Calculated properties

Q: What does hybrid DFT (HSE06) give for Fe on Ga's site next to In on Ga's site in beta-Ga2O3 (C2/m) (charge +1, spin 2, on the Ga site with 6 O at a mean 2.00 Å and the Ga site with 6 O at a mean 2.00 Å, about C1 symmetry, nucleus: Ga with 4 O at 1.82 to 1.89 Å, 3.39 Å from the atom with the most spin) (remark: the ground state is unsure; the isotropic part lacks core polarization)?
A: The gallium-69 contact hyperfine constant is 8.45 MHz and the dipolar hyperfine coupling T(⁶⁹Ga) (A∥ = A_iso + 2T) is 0.88 MHz.

Q: What does DD-PBE0 on HSE06 geometries give for the Zn_Ga–v_As pair in zinc-blende gallium monoarsenide (F-43m, cubic) (charge +1, spin 1/2, about Cs symmetry, nucleus: Ga with 4 As at 2.45 to 2.47 Å, 4.03 Å from the atom with the most spin, mean of 2 alike) (remark: this charge is never the stable one; the isotropic part lacks core polarization)?
A: The gallium-69 contact hyperfine constant is 51.9 MHz and the dipolar hyperfine coupling T(⁶⁹Ga) (A∥ = A_iso + 2T) is 4.21 MHz.

Task: estimate the hybrid DFT (HSE06) result for the Li_Ga–O_N pair in alpha-gallium mononitride (charge 0, spin 1/2, about Cs symmetry, nucleus: Ga with 4 N at 1.92 to 1.96 Å, 1.94 Å from the atom with the most spin, mean of 2 alike) (remark: the isotropic part lacks core polarization).
Answer: gallium-69 contact hyperfine constant -93.3 MHz and dipolar hyperfine coupling T(⁶⁹Ga) (A∥ = A_iso + 2T) 0.47 MHz